Simulation summary

According to LAK on r2SCAN geometries, an In atom (bonded to 6 O at 2.10 to 2.28 Å) in a-In–Ga–Zn–O with cation ratio In:Ga:Zn = 1:1:2 (no defects, quench #3) (remark: such values missed their lab check, which had only other elements; a learned potential made the glass) has a ¹¹⁵In nuclear quadrupole coupling constant (C_Q) of -127 MHz.
At the B2GP-PLYP-D3(BJ)//ωB97X-D3(BJ) level, the gas-phase dissociation Ru(dmpd)2 → Ru(dmpd) + dmpd (dmpd: 2,4-dimethylpentadienyl) (remark: not checked against measurements; spin-contaminated) shows a bond dissociation energy at 0 K of 5.30 eV.
At the r2SCAN-D4//ωB97X-D3(BJ) level, the gas-phase dissociative electron attachment e⁻ + TiF2(NH3) → TiF(NH3)⁻ + F (remark: not checked against measurements) shows a 0 K thermochemical limit for the reaction of 6.13 eV.
According to B2GP-PLYP-D3(BJ)//ωB97X-D3(BJ), the gas-phase dissociative electron attachment e⁻ + Si(NHMe) → Si⁻ + NHMe (remark: not checked against measurements) has a 0 K thermochemical limit for the reaction of 2.90 eV.